First-principles data

MoAlSr<sub>2</sub>O<sub>6</sub> in I4/mmm, No. 139, (110) slab, terminated by a half-occupied layer of Sr<sub>2</sub>O<sub>2</sub> over AlMoO<sub>4</sub> and Sr<sub>2</sub>O<sub>2</sub> by r²SCAN+U => specific surface energy 1.46 J/m^2